Computed values

Task: estimate the r2SCAN+rVV10 result for a film of BaTe3 (100) on SrIn2P2 (10-10).
Answer: interfacial work of separation 0.38 J/m^2, shortest interatomic distance across the interface 2.86 Å and interface dipole 1.12 eV

Task: estimate the r2SCAN+rVV10 result for Fm-3m ThP(100) on P41212 TeO2(101).
Answer: shortest interatomic distance across the interface 2.15 Å and interface dipole -0.87 eV